Calculated properties

Formula & Case & Functional & Remark & Result \\
\hline
silicon-I & defect pair of a single vacancy and an interstitial O atom (V_Si–O_i), total magnetic moment 1 μB for q = +1 and 0 μB for q = 0 & HISS & a lower electronic state was found; one vibration describes it poorly; such barriers missed their lab check, and real ones can be far lower & classical barrier to hole trapping by the defect in charge state 0, from configuration-coordinate curves 0.05 eV \\
(0001) face of α-quartz (SiO2) carrying 9.7 geminal silanol groups per square nanometre & ordered monolayer of the aminosilane C12H29NSi (O-H* + R-SiMe2(NMe2) → O-SiMe2R* + HNMe2, R = octyl), molecules packed at 2.44 per nm², 2 to a cell & rev-vdW-DF2 & this kind of calculation missed its lab check; such changes were mostly too negative & coating-induced vacuum level shift without band bending -0.99 eV \\
Ti at the Σ7 [0001] symmetric tilt grain boundary with (21-30) boundary plane in hcp Ru & substitutional solute on the Ru site, 3.28 atoms nm⁻² & LAK + Landauer transport & the same calculation in r2SCAN missed its lab check on pure metals' clean boundaries; may not be converged & change in specific resistance relative to the clean grain boundary 0.128 fΩ m²; specific resistance 0.706 fΩ m²; mean electron reflectance 50.9 %; area-normalised Landauer conductance, G/A 0.7202 ×10¹⁵ S/m² \\
substitutional N at the O site in low-density amorphous InGaZnO4 (ρ = 5.24 g/cm³) & O site originally coordinated by Ga (1.82 Å) and two In (2.15, 2.19 Å), EF at the CBM, referenced to ½N2 and ½O2 & HSE06 & a learned potential made the glass; not checked against measurements, and a related check on crystals missed; one site in one model & E_form, charge state +1 6.21 eV; E_form, charge state -1 4.39 eV \\
m-hafnium oxide & defect pair of an In atom occupying a Hf lattice site and an O vacancy (In_Hf–V_O), charge 0, spin 1/2, on the O site with 3 Hf at a mean 2.08 Å, about C1 symmetry, nucleus: O with 3 Hf at 2.10 to 2.21 Å and 1 In at 2.29 Å, 2.29 Å from the atom with the most spin & DD-PBE0 on HSE06 geometries & this charge is never the stable one & ¹⁷O isotropic hyperfine coupling constant -22.1 MHz; b(¹⁷O) in A∥ = a + 2b -3.29 MHz; ¹⁷O quadrupole coupling constant -1.46 MHz; net unpaired spin inside the atomic Voronoi polyhedron 0.029 electrons \\